Calculated properties

With DD-PBE0 on HSE06 geometries, we obtain for Mg on Si's site next to Ti on Si's site in 4H-SiC [P63mc] (4H polytype, charge 0, spin 1, on the quasi-cubic site of Si and the quasi-cubic site of Si, about C1 symmetry, nucleus: Si with 4 C at 1.85 to 1.88 Å, 1.85 Å from the atom with the most spin) (remark: the ground state is unsure; the isotropic part lacks core polarization) a ²⁹Si isotropic hf coupling (A_xx + A_yy + A_zz)/3 of 13.2 MHz and a ²⁹Si dipolar hyperfine coupling T (A∥ = a_iso + 2T) of 0.31 MHz.
Calculations on MoCl₅* → MoCl₄* + Cl* on Mo(321) precovered with 10.8 NH/nm² (in-plane cell area 1.11 nm²) with r²SCAN+rVV10//rev-vdW-DF2 (remark: the same calculation in rev-vdW-DF2 missed its lab check on clean surfaces' barriers; the layer rearranges into a higher form than its reference, and a lower one may exist; the saddle has no imaginary mode on a rigid slab) yield an intrinsic activation energy of the surface step, from the adsorbed reactant of 0.17 eV.
Calculations on SiO₂ [No. 92] (α-cristobalite type, uniaxial-stress tension in the [001] direction, remaining stresses relaxed) with DFT-r2SCAN (remark: on a k-mesh that may miss the band edges; past the first instability in r2SCAN) yield a theoretical energy gap E_g at tensile strain ε = 16.2% of 5.75 eV, a theoretical energy gap E_g at tensile strain ε = 17.5% of 5.67 eV, a theoretical energy gap E_g at tensile strain ε = 20% of 5.50 eV, a theoretical energy gap E_g at tensile strain ε = 22.5% of 5.30 eV, a theoretical energy gap E_g at tensile strain ε = 25% of 5.06 eV and a theoretical energy gap E_g at tensile strain ε = 27.5% of 4.79 eV.
Calculations on the reaction O-W(NtBu)2(NMe2)* + H2O → O-W(NtBu)2(OH)* + HNMe2 (co-reactant's ligand exchange; following O-H* + W(NtBu)2(NMe2)2 → O-W(NtBu)2(NMe2)* + HNMe2; the grafted W is bonded to two O of the surface) on monoclinic HfO₂(-111) ALD starting surface with 2.3 terminal hydroxyls and 2.3 bridging hydroxyls (OH) per nm² (A = 1.31 nm² per surface cell) with rev-vdW-DF2//r²SCAN+rVV10 (remark: not checked against measurements) yield an E_ads before reaction (negative = bound) of -1.15 eV, an E_rxn (separated products vs. separated reactants) of -0.33 eV, an E(separated products, best site found) − E(separated reactants) of -0.50 eV, an E(adsorbed products) − E(separated reactants), before desorption of -0.91 eV and a desorption energy of the gaseous product of 0.58 eV.